ordered W1.5Mo1.5Pt (P-4m2); EAM (force field); B0 157 GPa
Sr2Pd2FeRuGe4 (C222); PBEsol; B0 76 GPa
Mo2Nb3N5 (P-6m2); PET-OMat-S (machine-learned potential); B0 324 GPa
AgHg2BSe4 (I-4); MACE-MPA-0 (machine-learned potential); B0 51 GPa
Cs2CdHgSb2 (P-6m2); PBEsol; B0 23 GPa
Ga3Al2As4Sb (R3m); PET-OMat-S+D3(BJ) (machine-learned potential); B0 63 GPa
MnCo2FeN (P4/mmm); PBEsol; B0 240 GPa
Cs2AcLaTeS3 (Pm); MACE-MPA-0+D3(BJ) (machine-learned potential); B0 33 GPa
TiCoAgCu (P4mm); PBEsol; B0 154 GPa
Fe3PtPd2 (Cmmm); PBEsol; B0 207 GPa
Mg2V2IBr7 (Cm); rVV10 (remark: not the ground state); B0 23 GPa
Heusler alloy TiRu2Ge; PBEsol; B0 253 GPa